formula  symmetry  case  method  remark  result
(110)-oriented BaTiO3/BaSnO3 perovskite superlattice  -  1/1 cation monolayers per period, no external stress, P4mm phase, a ≤ b in pseudocubic notation  DFT-LDA  not checked against measurements  unit-cell dimension a 3.998 Å; lattice parameter b 3.998 Å; c lattice parameter 4.068 Å; Vf.u. 65.01 Å³; average cation–anion–cation bond angle between linked octahedra 176.6 deg
zinc-blende GaSb  F-43m  interstitial Pt  HSE06 hybrid DFT  a lower state may be missing; a further charge may be stable; this method missed its lab check  only thermodynamically stable charge state 0.00 e
ordered Ga0.875Al0.125As  F-43m  Ta at the Al position (Ta_{Al}), chemically ordered alloy  r2SCAN with HSE06 band edges  spin-orbit coupling matters here, and is left out; less sure for a partly filled d or f shell; a charge may not be stable  trap level Et − Ev (2+/+) 0.23 eV; trap depth Ec − Et (2+/+) 1.25 eV
Ge(001)-(2×1)-Cl surface  -  reaction PH3(g) + Cl* → PH2* + HCl(g) (exchange with a surface group; the two bonds swap partners) at a surface Ge atom, lateral cell area of 2.56 nm²  rev-vdW-DF2//r2SCAN+rVV10  not checked against measurements  E_ads before reaction (negative = bound) -0.12 eV; reaction energy from separated reactants to separated products 0.12 eV; reaction energy ΔE, separated reactants → adsorbed products (before desorption) 0.08 eV; energy needed to release the adsorbed product into the gas phase 0.04 eV
rutile stannic oxide  P42/mnm  Ru at the Sn position (Ru_{Sn}), charge +1, spin 3/2, about D2h symmetry, nucleus: Sn with 6 O at 2.06 to 2.13 Å, 3.74 Å from the atom with the most spin, mean of 4 alike  HSE06 hybrid DFT  the isotropic part lacks core polarization  isotropic ¹¹⁹Sn hyperfine coupling constant A_iso -9.29 MHz; anisotropic ¹¹⁹Sn hyperfine coupling constant b (A∥ = a + 2b) -1.29 MHz
SiH2I adsorbed on Si-terminated CoSi2(111) precovered with 2.7 Me-amd per nm²  -  1.49 nm² cell, Me-amd: N,N'-dimethylacetamidinate  rev-vdW-DF2  an adsorbed state may be short-lived; the layer has a lower arrangement that the search missed  q_Bader(ads) -0.26 e; adsorbate-induced work function change 0.62 eV; harmonic ν_max of the adsorbate 2057 cm⁻¹
baddeleyite-type hafnia  -  Mg–S defect pair (Mg_{Hf}–S_{O}), charge -1, spin 1/2, on the O site with 3 Hf at a mean 2.08 Å, about C1 symmetry, nucleus: O with 3 Hf at 2.08 to 2.14 Å, 3.0 Å from the atom with the most spin  HSE06 hybrid DFT  this charge is never the stable one  principal component of A(¹⁷O) with the smallest absolute value -3.51 MHz; ¹⁷O HFC principal value Aii (second largest in magnitude) -3.53 MHz; oxygen-17 hyperfine interaction tensor eigenvalue farthest from zero -16.0 MHz; A_iso^core(¹⁷O) 3.20 MHz
copper  Fm-3m  ordered alloy formed by replacing 1 out of every 16 Cu atoms with Li, neutral Cu15Li cell of space group Im-3m, uniaxial tension along [110], other stress components relaxed  r2SCAN meta-GGA  -  strain energy at 1% tensile strain 0.5 meV/atom; strain energy at 2.5% tensile strain 2.8 meV/atom; strain energy at 5% tensile strain 9.5 meV/atom; strain energy at 6.2% tensile strain 13.6 meV/atom; strain energy at 7.5% tensile strain 17.9 meV/atom; strain energy at 8.1% tensile strain 20.0 meV/atom
Ta in place of one Al atom 4.2 Å below the Al/Ru-terminated RuAl(110) surface  -  -  r2SCAN+rVV10 on rescaled rev-vdW-DF2 geometries  the same calculation in rev-vdW-DF2 missed its lab check on pure metals; the slab may have a lower magnetic state  Ta-for-Al substitution energy vs. solid tantalum and aluminum -0.52 eV
non-crystalline In2O3  -  O atom (neighbours In at 2.10 Å (which has 5 O), In at 2.15 Å (5 O), In at 2.17 Å (6 O), In at 2.18 Å (6 O)), non-defective cell, melt-quench realization 6, spectrum broadened by 1 eV, photon energies calibrated using the experimental ZnO peak  r2SCAN with half a core hole  such values missed their lab check; a learned potential made the glass  O K-edge onset energy (σ = 0.25 Mb) 531.82 eV; center of mass of the O K-edge XAS spectrum between 528 and 548 eV 538.71 eV; position of the 1st of 3 absorption peaks at the O K edge 533.5 eV; energy position of oxygen K-edge XANES peak 2 of 3 538.3 eV; O K-edge absorption peak energy (3rd of 3 peaks) 540.7 eV
cubic boron nitride  -  Si–Si defect pair (Si_{B}–Si_{B}), lowest-energy structure taken separately for each charge  DD-r2SCAN  not checked against measurements  relaxation volume in charge state +1 with the Fermi level at the valence band maximum 13.7 Å³; relaxation volume for q = +1, EF at the CBM 14.3 Å³; lower bound over defect orientations of the formation energy change per unit tensile biaxial strain in the (001) plane, charge +1, Fermi level at VBM -569 meV/%; (dE_f/dε_∥)_max over orientations, (001) biaxial strain, tension positive, q = +1, EF = E_VBM -512 meV/%; minimum ∂E_form/∂ε over orientations, uniaxial tension along [110] with lateral relaxation, charge state +1, Fermi level at Ev -313 meV/%; maximum strain derivative of the defect formation energy over orientations, uniaxial tension along [110], charge state +1, Fermi level at the VBM -203 meV/%
single Pb atom on Se-deficient freestanding monolayer 1T-HfSe2, one Se atom removed from the top surface  -  -  RPBE on r2SCAN+rVV10 geometries  the same calculation in r2SCAN+rVV10 missed its lab check; may not be converged  energy of the transition state for crossing the sheet, with the free atom as zero 1.50 eV; energy of the penetration transition state referenced to the adatom on the pristine sheet 3.04 eV
a free-standing (111) film of 6 cation layers cut from monoclinic (P21/c) Hf0.5Zr0.5O2  -  Hf and Zr in alternate planes, bare, doped with 2 Y for Hf and 1 O vacancy per 49 Å² cell, dopants in the second cation layer  r2SCAN on r2SCAN+rVV10 geometries  not checked against measurements  dissolution energy of bixbyite Y2O3 with displaced host cations forming monoclinic HfO2 0.092 eV per Y; doping-induced shift of the dopant-side vacuum level relative to the far-side vacuum level -0.80 eV
α-gallium(III) nitride  -  As–F defect pair (As_{N}–F_{i}), charge 0, spin 1/2, about Cs symmetry, nucleus: Ga with 4 N at 1.93 to 1.95 Å, 4.5 Å from the atom with the most spin, mean of 2 alike  HSE06 hybrid DFT  this charge is never the stable one; rough, as it's sensitive to the k-mesh; the isotropic part lacks core polarization  gallium-69 hyperfine parameter along the principal axis of weakest coupling -5.17 MHz; intermediate-magnitude principal value of the ⁶⁹Ga hyperfine tensor -10.8 MHz; largest-magnitude principal value of the ⁶⁹Ga hyperfine tensor -11.5 MHz
hydroxylated α-Al2O3(0001), with 15.3 bridging OH per nm²  -  band of the symmetric C-H stretch of CH3 bonded to C (mixed with the antisymmetric C-H stretch of CH2 bonded to two C; one mode per cell) at the reacting site after the step O-H* + Ru(EtCp)2 → O-Ru(EtCp)* + EtCpH, 1.4 nm² cell  DFT (PBEsol)  not checked against measurements; the product may have lower forms  surface-normal component of the infrared intensity per cell 13 km/mol
indium zinc oxide (amorphous, 2 In per 1 Zn)  -  In atom (neighbours O at 2.05, 2.11, 2.12, 2.20 and 2.33 Å; nearest metal Zn at 3.03 Å; 2.74 Å from the defect) at interstitial H (charge +1; as a hydroxyl; nearest metals In at 2.6 Å, In at 2.6 Å, In at 2.7 Å, Zn at 2.8 Å and Zn at 2.9 Å)  r2SCAN meta-GGA  not checked against measurements; a learned potential made the glass; without the cell's charged background, about 0.2 eV higher per unit of positive charge; with the core hole its sign may differ  initial-state ΔBE(In 1s) vs. the In mean in the defect-free film 0.33 eV; initial-state In 1s core-level binding energy shift relative to the same atom in the defect-free structure 0.48 eV
gaseous Ru(CH3CH(CH3)O)Cl3  -  -  PBE0-D3(BJ)//ωB97X-D3(BJ)  -  ΔE(singlet → triplet) 18.9 kJ mol⁻¹
As vacancy with added NH near the interface of Al2O3 on As-terminated In0.5Ga0.5As(001)  -  interface 1 (Al2O3 on the upper As-terminated In0.5Ga0.5As(001) face), 1.1 Å into the In0.5Ga0.5As  HSE06 hybrid DFT  one site in one model; not checked against measurements  passivation energy with atoms taken from or released to N2 and H2 molecules, EF at mid-gap of In0.5Ga0.5As (negative exothermic) -1.41 eV; passivation reaction energy (negative if exothermic) from NH3, releasing H2 (Fermi level at mid-gap of In0.5Ga0.5As) -0.30 eV
Dy2O3  Ia-3  interstitial Pd  r2SCAN meta-GGA  the spin is unsure; a lower state may be missing; 4f moments left out  local magnetic moment on the Pd atom in charge state +1, within its PAW sphere 0.65 Bohr magnetons
CH3C(O)CHC(CH2)O/Ni2Al3(10-11) (Al-terminated)  -  -  rev-vdW-DF2  -  q_Bader(ads) -3.32 e; work function change upon adsorption at one adsorbate per 1.21 nm² -0.19 eV; harmonic ν_max of the adsorbate 3077 cm⁻¹
O vacancy near the amorphous SiO2/β-Ga2O3(-201) interface  -  1.7 Å into the β-Ga2O3 from interface 1, total charge +2, reaction: H in the O vacancy + H on a nearby anion → the vacancy + H2  r2SCAN meta-GGA  one path at one site in one model; not checked against measurements  reverse activation energy 0.63 eV
wurtzite aluminum nitride  -  interstitial Co atom (Co_{i}), direction-averaged, q = -1, n_def = 1e20 cm⁻³, carrier-phonon scattering not included  HSE06 (partly with r2SCAN force constants) + T-matrix and Boltzmann transport  the same calculation in r2SCAN missed its lab check on dopants that give free carriers; the defect's scattering is probably a little low; from a small supercell, whose images affect the defect strongly  κ_lat at 300 K with boundary scattering (L = 20 nm) 26.5 W/m-K; κ_lat at 300 K with boundary scattering (L = 100 nm) 51.4 W/m-K; κ_lat at 300 K with boundary scattering (L = 1000 nm) 83.4 W/m-K
c-silicon  -  Al–C defect pair (Al_{Si}–C_{i}), net magnetization 1 μB (q = 0), 0 μB (q = -1), metastable geometry for q = 0  HSE06 + one-dimensional multiphonon theory  other routes probably dominate; such values missed their lab check badly, and real capture can be far faster  electron-capture cross section of the 0 charge state at 300 K, direct multiphonon process 2.5e-18 cm²; electron-capture cross section of the 0 charge state at 150 K, direct multiphonon process 4e-19 cm²; electron-capture cross section of the 0 charge state at 450 K, direct multiphonon process 1.1e-17 cm²; direct multiphonon electron capture coefficient at 300 K for the defect in charge state 0 5.3e-11 cm³/s; Ea of the electron capture cross section around 300 K, defect initially in charge state 0 0.09 eV
amorphous mixed oxide of indium, gallium and zinc in the atomic proportions 3:1:2  -  O atom (bonded to 3 In and 1 Ga; 3.61 Å from the defect) at interstitial H (charge -1; as a hydroxyl; nearest metals In at 2.5 Å, In at 2.6 Å, Zn at 2.6 Å, Zn at 2.7 Å and Zn at 2.7 Å)  LAK on r2SCAN geometries  such values missed their lab check; a learned potential made the glass; metals trap two of the electrons, and in HSE06 such forms are almost never as stable as charge +1; includes a lasting rearrangement of the glass  C_Q(¹⁷O) -2.05 MHz
amorphous In-Ga-Zn oxide (In:Ga:Zn = 1:4:1)  -  O atom (neighbours Ga at 1.82 Å (which has 4 O), In at 2.11 Å (5 O), In at 2.35 Å (5 O); 2.78 Å from the defect) at interstitial H (charge -1; as H on metal; nearest metals Ga at 1.6 Å, Ga at 2.1 Å, In at 3.1 Å, Ga at 3.3 Å and Ga at 3.4 Å)  r2SCAN meta-GGA  such values missed their lab check; a learned potential made the glass; usually not the lowest form at this charge; includes a lasting rearrangement of the glass  C_Q(¹⁷O) 5.10 MHz; asymmetry parameter of the nuclear quadrupole interaction 0.53
amorphous SiO2 surface with OH at an areal density of 4.1 nm⁻²  -  C atom (in C4H10AlO; bonded to 3 H and C; one of 2 alike) of the adsorbed product of the step O-H* + AlMe2(OiPr) → O-AlMe(OiPr)* + CH4, areal coverage of 0.69 per square nanometer  r2SCAN ΔSCF on r2SCAN+rVV10 geometries  not checked against measurements; one small patch, and a learned potential made the glass; the surface is metastable, as it has a lower form; the product may have lower forms  C 1s CLS (zero at C attached to 3 H and C in gas-phase Me2AlOiPr) -0.19 eV; initial-state part of the C 1s shift (relative to C bonded to 3 H and C in gaseous AlMe2(OiPr)) 0.32 eV; final-state (screening) contribution to the C 1s core-level binding-energy shift relative to C bonded to 3 H and C in gaseous AlMe2(OiPr) -0.51 eV
wurtzite AlN with Sr on 25% of the cation sites and Ge on 25% of the cation sites  -  stress-free, one quasi-random Al24Sr12Ge12N48 cell, single domain  r2SCAN+rVV10  -  electronic (clamped-ion) part of the piezoelectric coefficient e33 -0.53 C/m²; ion-relaxation contribution to e33 1.25 C/m²; unrelaxed-ion elastic constant C33 355 GPa
gaseous SiMe2(OtBu)  -  name: (tert-butoxo)dimethylsilicon  binary-encounter-Bethe (BEB) theory on Hartree-Fock orbitals with an ωB97M-V threshold  this method missed its lab check  maximum total EI cross section 20.8 Å²
clean silicon (001) 2×1 surface under an equibiaxial in-plane strain of −3.0%  -  neutral In atom on Si's site, lateral cell area of 2.22 nm²  RPBE//r2SCAN+rVV10  r2SCAN+rVV10 missed its lab check; includes a rearrangement of the surface; may include the trapping of the dopant's carrier  segregation energy from the ninth to the fourth atomic layer (under a dimer row), negative if favourable -0.27 eV
W(110) slab with a p(2×1) array of O adatoms in threefold-coordinated hollows (½ monolayer)  -  C atom (in C2H6Al; bonded to 3 H and Al; one of 2 alike) of the adsorbed product of the step AlMe3 → AlMe2* + Me*, areal coverage of 0.88 per square nanometer  RPBE ΔSCF on r2SCAN+rVV10 geometries  not checked against measurements; the product may have lower forms  C 1s CLS (reference: C bonded to 3 H and Al in TMAl gas, WF of the adsorbate-free surface added) -1.23 eV
aqueous cleavage of the Si-O bond of Si(OH)2-O in the ring Si(OH)2O(SiH2O) (a cluster model of strained SiO2) by two HF  -  with 3 extra water molecules treated explicitly, 1 mol L⁻¹ preassembled etchant, via an associative pathway  DLPNO-CCSD(T)/CBS//B3LYP-D4 plus ωB97M-V/SMD solvation  this method missed its lab check; in ωB97M-V/SMD it lies below a neighboring minimum, so is no barrier from that side  free energy of the second transition state (Si–O bond breaking and 3 hydrogen transfers) with respect to the isolated reactants at 25 °C -6.2 kJ mol⁻¹
polar orthorhombic (Pca21) ZrO2 with La on 3.12% of the cation sites and Cl on 1.56% of the anion sites  -  stress-free, one quasi-random Zr31LaO63Cl cell, uniform polarization reversal with the polar and spacer layers swapping roles  DFT (PBEsol)  the same calculation in r2SCAN+rVV10 missed its lab check; another path to the same state is lower; real films switch at far lower fields  homogeneous-switching coercive field from the path's steepest slope, forward 13.0 MV/cm; backward-switching intrinsic Ec, from the steepest gradient of the energy–polarization path 10.3 MV/cm